1. Sc4AlGaN6 in #8: DFT-PBEsol mean interatomic distance between scandium and its 6 nearest neighbouring atoms 2.209 Å, mean interatomic distance between aluminum and its 6 nearest neighbouring atoms 2.124 Å
2. ScAlO3 in #12: DFT-PBEsol mean interatomic distance between scandium and its 6 nearest neighbouring atoms 2.112 Å